Calculated properties

BEEF-vdW predicts that AsGaIn₆P₂Sb₄ (Cm, no. 8) (remark: doubtful: it includes the strain energy of another functional's geometry) has a mixing energy relative to In₆GaAs₃Sb₄ and In₆GaP₃Sb₄ in the Cm structure of -2.498 meV atom⁻¹. LDA predicts that As₂GaIn₆PSb₄ (Cm, no. 8) (remark: doubtful: it includes the strain energy of another functional's geometry) has a mixing energy relative to In₆GaAs₃Sb₄ and In₆GaP₃Sb₄ in the Cm structure of -0.890 meV atom⁻¹.